rev-vdW-DF2//r2SCAN+rVV10 gives SiH3(NiPr2) on hydroxylated rutile SnO2(110) (4.7 terminal OH, 4.7 bridging OH per nm²) (molecular adsorbate, areal density 0.78 nm⁻²) (remark: not checked against measurements; depends on the slab's thickness; at best metastable, as a reacted form is lower in r2SCAN+rVV10) an E_slab+ads − E_slab − E_ads,free of -0.54 eV.

r²SCAN gives a Si dangling bond (backed by two Si and one O) near the interface of SiO2 on Si(001) (model 3) (0.8 Å deep in Si, measured from interface 2) (remark: one site in one model; shallow levels aren't counted) a stable charge state at the Si VBM of 1 e and a thermodynamically stable charge state for EF at the Si CBM of 0.00 e.

r²SCAN gives indium vacancy with 3 incorporated hydrogen atoms near the interface of amorphous HfO2 on amorphous In3GaZn2O8 (3.2 Å from interface 1 on the amorphous In3GaZn2O8 side) (remark: one site in one model; not checked against measurements) a binding energy of 3 H atoms relative to separate interstitials 6.3 Å into amorphous In3GaZn2O8 (positive if bound), Fermi level in the middle of the amorphous In3GaZn2O8 band gap of 2.41 eV and a binding energy (positive if bound) relative to 3 separate atoms of interstitial H 6.3 Å into the amorphous In3GaZn2O8, Fermi level at the CBM of amorphous In3GaZn2O8 of 2.78 eV.

r²SCAN predicts that interstitial H in amorphous InGaZnO4 (cooling rate of 270 × 10¹² K/s) (total charge +1, hydroxyl O with neighbours Ga (1.85 Å) and In (2.21 Å), 2.49 Å between H and the next O) (remark: a learned potential made the glass; this method's wavenumbers just missed their lab check) has a harmonic O–H stretch wavenumber of 3720 1/cm, a d(O–H) of 0.967 Å and a H Bader charge of 0.60 e.

B2GP-PLYP-D3(BJ)//ωB97X-D3(BJ) predicts that the polar dissociation of an isolated RuOCl2 molecule to RuCl2⁺ and O⁻ by electron impact (remark: not checked against measurements; a ground state's spin is unsure) has a 0 K thermochemical threshold energy of 12.97 eV.

ωB97M-V//ωB97X-D3(BJ) (ωB97X-V for some structures) gives the silylation channel of the gas-phase MoOCl4 + SiH4 reaction leading to MoO(SiH3)Cl3 + HCl (remark: not checked against measurements) an enthalpy barrier at 298 K with respect to the free reactants on the singlet potential energy surface of 118.4 kJ mol⁻¹.

r2SCAN+rVV10 predicts that the reaction Si-C + HF → Si-F + H-C of one molecule with one Si-C bond in hydrogenated amorphous silicon carbonitride (a-SiCN:H, 21 at.% H, Si46N32C26H28 cell) (at one 1.96 Å bond picked for a low transition state, with the attacked Si bonded to 1 N and 3 C, and the leaving C to 4 Si at angles of 85°, 110° and 132° to the bond, with the molecule beside it, before it reacts) (remark: the glass is a bond-switching model) has a separation between the Si under attack and the departing C of 1.96 Å, a Si–F distance (attacked atom to the molecule's F) of 4.09 Å, a F–H distance (F from the molecule, H the transferred atom) of 1.00 Å and a distance between the leaving C and the transferred H of 4.53 Å.

HSE06 on r2SCAN+rVV10 geometries gives Sc-doped wurtzite AlN with Sc on 4.17% of cation sites (zero stress, one Al46Sc2N48 SQS supercell, coherent switching path through the planar layered-hexagonal structure) a calculated band gap (at the transition state) of 4.5 eV.

scalar-relativistic LDA predicts that a single gas-phase pair of neutral Ca and Sr atoms (lowest-lying state found, measured from the free-atom dissociation limit) (remark: not checked against measurements) has an E_int at R = 3.25 Å of 0.329 eV, an E_int at R = 3.5 Å of -0.025 eV, an E_int at R = 3.75 Å of -0.207 eV and an E_int at R = 4 Å of -0.283 eV.

r2SCAN+rVV10//rev-vdW-DF2 predicts that Si(CH3)2(OH)* → Si(CH3)2* + OH* on Ru(0001) (remark: the same calculation in rev-vdW-DF2 missed its lab check) has an activation energy from the adsorbed reactant of 0.78 eV.

r2SCAN with HSE06 band edges predicts that substitutional P on the Al site (P_Al) in aluminum nitride (Δμi = 0 for all elements, relative to the elemental phases) (remark: not checked against measurements) has a defect formation energy with EF halfway between the VBM and CBM of 3.47 eV and a defect charge state q (EF at midgap) of 2 e.

RPA on r2SCAN's orbitals gives interstitially incorporated Cu in amorphous MgAl2O4 (in charge state +1, mean value across supercells) (remark: not checked against measurements; a learned potential made the glass; from 1 of 2 cells) a correction to the r2SCAN migration barrier, 10 Å from the minimum-energy site of -0.06 eV.

binary-encounter-Bethe (BEB) theory on Hartree-Fock orbitals with an ωB97M-V threshold predicts that gaseous Et2S (name: diethyl sulfide) (remark: not checked against measurements) has a total electron ionization cross section at 10 eV of 0.385 Å², a total electron ionization cross section at 12 eV of 0.931 Å², a total electron ionization cross section at 15 eV of 2.24 Å², a total electron ionization cross section at 20 eV of 5.48 Å², a total electron ionization cross section at 30 eV of 10.2 Å² and a total electron ionization cross section at 50 eV of 14.1 Å².

B3LYP-D4/C-PCM with 12 explicit outer waters predicts that [BOF(OH)2]²⁻ in aqueous solution (tetrahedral, S = 0) has a mean B–F bond distance of 1.501 Å, a mean B–oxo bond distance of 1.410 Å, a mean B–O(hydroxo) distance of 1.489 Å, a number of hydrogen bonds donated to outer-sphere water molecules of 0.00 and a nHB accepted from outer-shell waters of 7.

scalar-relativistic r2SCAN predicts that a single gas-phase pair of neutral Mo and Xe atoms (lowest state identified, spin-unrestricted SCF) has a difference between the numbers of majority- and minority-spin electrons at 0.35 Å of 0.00, a difference between the numbers of majority- and minority-spin electrons at 0.4 Å of 2, a difference between the numbers of majority- and minority-spin electrons at 0.45 Å of 4, a difference between the numbers of majority- and minority-spin electrons at 0.5 Å of 4, a difference between the numbers of majority- and minority-spin electrons at 0.6 Å of 2 and a difference between the numbers of majority- and minority-spin electrons at 0.7 Å of 2.

HSE06 on r2SCAN geometries predicts that the coherent twin boundary on (111) in BN [F-43m] (a rotation twin, under 3% compressive strain along the plane's normal, counting the work against that constant stress, repeated every 34 Å) (remark: not checked against measurements) has a calculated bandgap of the fault-free crystal of 5.700 eV.

scalar-relativistic ωB97M-V gives an isolated pair of neutral Cl atoms (lowest electronic state found, head-on collision, by centre-of-mass energy) (remark: not checked against measurements) a turning-point distance for a collision energy of 1 eV of 1.578 Å, a turning-point distance for a collision energy of 3 eV of 1.511 Å, a turning-point distance for a collision energy of 10 eV of 1.370 Å, a turning-point distance for a collision energy of 30 eV of 1.186 Å, a turning-point distance for a collision energy of 100 eV of 0.946 Å and a turning-point distance for a collision energy of 300 eV of 0.683 Å.

rev-vdW-DF2 gives cyclo[CH(CH3)CH2CH2CH2CH2] adsorbed on Si-terminated ZrSi2(021) (axes c < a < b) a vibrational zero-point energy change accompanying adsorption of -0.01 eV, an adsorbate net charge from Bader charge analysis of -0.08 e, a work-function difference between the surface with and without the adsorbate, one adsorbate per 0.92 nm² of -0.32 eV and a highest unscaled harmonic adsorbate frequency ω_max of 2992 1/cm.

transition-state theory on HSE06-D3(BJ)//r2SCAN+rVV10 with a CCSD(T) cluster correction predicts that the reaction H(g) + Cl* → HCl(g) (abstraction by a radical) at a surface Si atom on chlorine-terminated Si(111) surface (1.15 nm² slab cell) (remark: r2SCAN+rVV10 missed its lab check on barriers) has a log10 of the number of barrier crossings per second per free site from the gas at 1 Torr, 400 °C of 2.3, a log10 of the number of barrier crossings per second per free site from the gas at 1 Torr, 600 °C of 3.2, a log10 of the number of barrier crossings per second per free site from the gas at 1 Torr, 800 °C of 3.8 and a log10 of the number of barrier crossings per second per free site from the gas at 1 Torr, 1000 °C of 4.2.

binary-encounter-Bethe (BEB) theory on Hartree-Fock orbitals with an ωB97M-V threshold gives gaseous HfCl4(PH3) (name: tetrachloro(phosphine)hafnium) (remark: not checked against measurements; Hartree-Fock's electronic state may differ from DFT's) a maximum total electron-impact ionization cross section of 19.8 Å² and an electron energy at the peak of the ionisation cross section of 70 eV.

scalar-relativistic CCSD(T) predicts that an isolated pair of neutral Zr and Xe atoms (lowest electronic state found, spin-unrestricted) (remark: unlike r2SCAN's) has a difference between the numbers of majority- and minority-spin electrons at 0.6 Å of 2, a difference between the numbers of majority- and minority-spin electrons at 1 Å of 0.00, a difference between the numbers of majority- and minority-spin electrons at 1.1 Å of 0.00, a difference between the numbers of majority- and minority-spin electrons at 1.3 Å of 0.00, a difference between the numbers of majority- and minority-spin electrons at 1.4 Å of 2 and a difference between the numbers of majority- and minority-spin electrons at 1.5 Å of 2.

r2SCAN+rVV10 predicts that HBr adsorbed on the clean NiAl(110) surface (molecular adsorbate, areal density 1.08 nm⁻²) (remark: at best metastable, as a reacted form is lower in r2SCAN+rVV10) has a distortion energy of the surface on adsorption of 0.00 eV, a deformation energy of the adsorbate of 0.04 eV, a ΔE_int of the deformed adsorbate and slab of -0.33 eV, a dispersion component of the adsorption energy from the nonlocal correlation functional of -0.12 eV, a change in vibrational zero-point energy (ZPE) due to adsorption of -0.01 eV and a highest harmonic ν̃ of the adsorbate of 1930 1/cm.

HSE06-D3(BJ)//r2SCAN+rVV10 gives the reaction H2O(g) → OH* + H* (dissociative adsorption) at the two atoms of one dimer (bare As and bare As) on bare GaAs(001)-c(4×4) (β structure) (middle dimer of the dimer group, 1.28 nm² slab cell) (remark: not checked against measurements) a pre-reaction adsorption energy, negative when bound of -0.28 eV and a reaction energy relative to the separated reactants of 1.35 eV.

r²SCAN predicts that carbon interstitial at the coincident-site interface joining NiAl(110) to the Ta-terminated WC-type TaN(0001) face (area per solute 1.51 nm², supercell with 13:20 surface cells, rotation angle 16.1°, in-plane strains in TaN of 1.5% and -0.6%) (remark: not checked against measurements; an idealized interface, with no sites tried inside the TaN; a lower, rearranged form isn't counted; the host has moments that may be an artifact; the conductor would break within itself first) has a free-surface segregation energy from an interstitial site in bulk NiAl (negative if bound), solute on the TaN fracture surface of -3.63 eV.